First-principles data

Within DFT-PBEsol, the (100) orthorhombic YbCoO3 surface (10.8 Å thick layer) (remark: 4f levels left out) is found to have a valence band maximum below the vacuum level of 4.90 eV.
Hf3Ti3VN7 (hafnium titanium vanadium nitride) [No. 160] was studied in DFT-PBEsol, where its ΔH_f equals -1.75 eV/atom.
The (001) face of YZr5In6 intermetallic [No. 71] (6.7 Å thick layer) was studied in r²SCAN+D3(BJ)-ATM, where its density of states within about 0.2 eV of the Fermi energy equals 1.191 states/eV per atom.
Si2SSe3 [No. 8] was studied in r²SCAN+D3(BJ), where its ΔH_f equals -0.57 eV/atom.
Within OFR2, Sr2RuGa intermetallic [No. 160] is found to have a density of states within about 0.4 eV of the Fermi energy of 0.699 states/eV per atom.
Fluorine substituting for oxygen (site 2 of 2) in barium nickel vanadate [No. 148] (1 out of 32) was studied in DFT-PBEsol, where its calculated E_gap (HOMO-LUMO) equals 0.000 eV.
MnCoPt2Pd2Ni10 [No. 139] was studied in DFT-r2SCAN, where its ΔH_f equals -0.06 eV/atom.
The (101) face of W2Co intermetallic [No. 140] (11.1 Å thick layer) was studied in DFT-PBEsol, where its E_surf equals 3.76 J/m2.
Within DFT (LDA), the (100) face of RbCaSb (rubidium calcium antimonide) [No. 129] (16.0 Å thick layer) is found to have a valence band maximum below the vacuum level of 3.07 eV.
The (110) surface of HfPdAgAl [F-43m] (11.4 Å film) was studied in optB86b-vdW, where its electron work function equals 4.34 eV.
Within AM05, neutral hydrogen in an interstitial position in Zr3In2Al intermetallic [No. 123] (24-atom host supercell, chemical potentials taken from the elemental phases) (remark: doubtful: it includes the strain energy of another functional's geometry) is found to have an E_form of -0.16 eV.
the (11-20) LiNbO3-type LiReO3 surface (10.1 Å thick layer) was studied in AM05, where its density of states within about 0.2 eV of the Fermi energy equals 0.428 states/eV per atom.
A neutral silicon antisite on the carbon site (site 2 of 2) in Ge2Si3C3 [No. 38] (32-atom host supercell, chemical potentials taken from the elemental phases) was studied in SOGGA (remark: doubtful: it includes the strain energy of another functional's geometry), where its E_form equals 0.26 eV.
Within DFT-r2SCAN, the (010) surface of In4GaP4Sb [Imm2] (8.4 Å film) is found to have an electron affinity χ of 3.96 eV.
Within DFT-r2SCAN, GdNi2 [Fd-3m] is found to have a density of states within about 0.4 eV of the Fermi energy of 0.625 states/eV per atom, a spin polarization near the Fermi level of 21.63 % and a maximum local spin moment of 7.217 μB.
Within DFT-r2SCAN, the (010) surface of In2Al2AsSb3 [P1] (8.8 Å film) is found to have a valence band maximum below the vacuum level of 5.00 eV.
Within r²SCAN+SOC, the (110) surface of HfTa3Si2 [Fmm2] (8.8 Å film) is found to have a density of states within about 0.2 eV of the Fermi energy of 0.582 states/eV per atom.
Neutral copper in an interstitial position in Ra2LaOsO6 (radium lanthanum osmium oxide) [No. 225] (30-site supercell) was studied in DFT-HSE06 (remark: not the ground state), where its calculated E_gap (HOMO-LUMO) equals 0.000 eV, its total spin magnetic moment of the cell equals 8 μB and its maximum local spin moment equals 1.630 μB.
Within DFT-HSE06, the (100) face of SrCaTe4 (strontium calcium telluride) [No. 125] (13.7 Å thick layer) is found to have a calculated minimum direct band gap of 1.751 eV.
A slab cut parallel to the (100) plane of La2Ru2Ga2C (lanthanum ruthenium gallium carbide) (~13 Å thick, indexed on the ordered crystal's axes, outermost Ga replaced by Si) was studied in DFT-PBEsol, where its electron work function equals 3.82 eV.
Within TM, a neutral phosphorus vacancy (4-fold site) in CsCd4P3 (cesium cadmium phosphide) [No. 123] (32-site supercell) is found to have a maximum local spin moment of 0.056 μB.
the (010) Ga5P3As2 surface [No. 8] (7.8 Å thick layer) was studied in r²SCAN+D3(BJ)-ATM, where its valence band maximum below the vacuum level equals 5.45 eV.
Within DFT-HSE06, Pb6S2SeTe3 [No. 12] is found to have a calculated minimum direct band gap of 1.044 eV.
Oxygen substituting for nitrogen (site 1 of 6) in Sc4InAlN6 (scandium indium aluminum nitride) [No. 156] (1 out of 24) was studied in DFT-r2SCAN, where its unit cell dimension a equals 3.157 Å, its c-axis lattice parameter equals 15.36 Å, its average distance from the dopant site to its 6 nearest neighbors equals 2.274 Å and its change in cell volume per atom equals -0.212 %.